Calculations on hexagonal Al2Mg3B10 (P6/mmm) with r²SCAN yield a crystal density of 2.88 g/cc, a crystal binding energy relative to isolated atoms of 5.13 eV per atom and a density of states at the Fermi level of 0.134 per eV per atom. With r²SCAN+D4, we obtain for trigonal Ag2Li4Te3 (P-3m1) a crystal density of 4.91 g/cc and a decomposition energy (negative if stable) of 23 meV/atom.